| Compound | Space group | Case | Functional | Remark | Surface energy per unit area [J m-2] |
|---|---|---|---|---|---|
| Cs₂CuSbO₄ (101̄) | #11 | - | r²SCAN | - | 0.19 |
| BiCu2O4 | I41/a | (110) surface | r²SCAN+U+rVV10 | - | 1.17 |
| CuGa₁₅As₁₅At (010) | #8 | - | r²SCAN | - | 0.61 |
| NaAg₂Mg₂Ga₃S₈ (021) | #3 | - | r²SCAN | - | 0.46 |
| U₂Co₃Be (112̄0) | #194 | nonmagnetic calculation | PBEsol | - | 2.77 |
| Re₃Pt₄ (415̄0) | #176 | - | r²SCAN | - | 2.35 |
| ScNiRh2B | P4/mmm | (111) surface, no spin | r²SCAN | - | 2.29 |
| tantalum hemicarbide (0001) | #156 | - | r²SCAN | - | 2.85 |
| Fe₇Al (116) | #139 | - | r²SCAN | - | 2.48 |
| VReFeSi (311) | #216 | nonmagnetic calculation | r²SCAN | - | 3.37 |
| GaAl3Te6 | P1 | (010) surface | r²SCAN+rVV10 | may be polar | 0.50 |
| Sr₂IrSi (001) | #38 | - | r²SCAN+rVV10 | - | 0.58 |
| CsRbPdGe₂ (111) | #5 | - | r²SCAN+rVV10 | - | 0.36 |
| Pt₁₄ZnGe (011̄2) | #160 | - | r²SCAN | - | 1.52 |
| Ga2Ir3Se4 | P21/c | (100) surface | r²SCAN | - | 0.87 |
| Ir₂ZnGe₂ (112) | #116 | - | r²SCAN | - | 1.55 |